First-principles data

| Crystal | Symmetry | System | Theory | Remark | Result |
|---|---|---|---|---|---|
| Ga3B3N4Sb2 | P3m1 | - | rSCAN | - | near-Fermi-level density of states (DOS, window half-width ≈ 0.4 eV) 0.178 states/eV per atom |
| HfTi<sub>2</sub>TaSi<sub>8</sub> | Pm, No. 6 | pressurized to 6 GPa | PBEsol | - | near-Fermi-level density of states (DOS, window half-width ≈ 0.4 eV) 0.346 states/eV per atom |
| HfGe<sub>3</sub>O<sub>8</sub> | I4/mmm, No. 139 | at the lattice parameters of HfZr<sub>3</sub>O<sub>8</sub> | LDA | doubtful | near-Fermi-level density of states (DOS, window half-width ≈ 0.4 eV) 0.139 states/eV per atom |
| Pb<sub>3</sub>ZrNb<sub>2</sub>O<sub>9</sub> | P4mm, No. 99 | - | PBEsol | - | near-Fermi-level density of states (DOS, window half-width ≈ 0.4 eV) 0.289 states/eV per atom |
| Nb<sub>6</sub>Zn<sub>7</sub> | R-3m, No. 166 | - | PBEsol | - | near-Fermi-level density of states (DOS, window half-width ≈ 0.4 eV) 0.631 states/eV per atom |
| CoNi<sub>4</sub>Si<sub>10</sub> | Immm, No. 71 | (001) in-plane biaxial strain of +2.4%, no out-of-plane cell relaxation | PBEsol | - | near-Fermi-level density of states (DOS, window half-width ≈ 0.4 eV) 0.249 states/eV per atom; avg. in-plane stress (+ = tension) 8.013 GPa |
| Mo6PbS8 | R-3 | - | MS2 | doubtful | near-Fermi-level density of states (DOS, window half-width ≈ 0.4 eV) 0.466 states/eV per atom |
| Mo3ReS8 | No. 187 | - | SCAN | - | near-Fermi-level density of states (DOS, window half-width ≈ 0.4 eV) 0.237 states/eV per atom |
| Pd<sub>6</sub>GeSi<sub>5</sub> | Pmm2, No. 25 | at the lattice parameters of Ni<sub>6</sub>GeSi<sub>5</sub> | AM05 | - | near-Fermi-level density of states (DOS, window half-width ≈ 0.4 eV) 0.207 states/eV per atom |
| half-Heusler MnPtSb | - | - | PBEsol | doubtful | near-Fermi-level density of states (DOS, window half-width ≈ 0.4 eV) 0.271 states/eV per atom |
| PbSi11 | P3m1 | - | WC | doubtful | near-Fermi-level density of states (DOS, window half-width ≈ 0.4 eV) 0.113 states/eV per atom |
| TaNbC<sub>2</sub> | P-6, No. 174 | at the lattice parameters of TaNbN<sub>2</sub> | PBE | - | near-Fermi-level density of states (DOS, window half-width ≈ 0.4 eV) 0.565 states/eV per atom |
| MnNi | P4/mmm, No. 123 | at the lattice parameters of MnPd | PBE | - | near-Fermi-level density of states (DOS, window half-width ≈ 0.4 eV) 0.807 states/eV per atom; largest single-site spin moment (m<sub>max</sub>) 3.747 μ_B |
| Ti<sub>5</sub>Nb<sub>2</sub>C<sub>3</sub>N<sub>4</sub> | R3m, No. 160 | pressurized to 16 GPa | r2SCAN | - | near-Fermi-level density of states (DOS, window half-width ≈ 0.4 eV) 0.307 states/eV per atom |
| pyrite-type ruthenium(IV) oxide | - | pressurized to 6 GPa | SCAN | - | near-Fermi-level density of states (DOS, window half-width ≈ 0.4 eV) 0.475 states/eV per atom |
| orthorhombic dimolybdenum carbide | - | (001) biaxial strain, ε = +1% | r2SCAN | - | near-Fermi-level density of states (DOS, window half-width ≈ 0.4 eV) 0.557 states/eV per atom |